DFT results

Crystal & Case & Method & Remark & Energy relative to the bulk wurtzite (P63mc) phase and free H2O at 0 K [meV per cation] \\
\hline
unsupported GaN(100) film (NaCl structure, Fm-3m, 8 cation layers) & 2×2 slab model with a 36 Å² cross section, 2 H$_{2}$O added to each of its two faces & LDA on r2SCAN+rVV10 geometries & not checked against measurements; it may have no barrier to the lower form; only metastable & 675.2 \\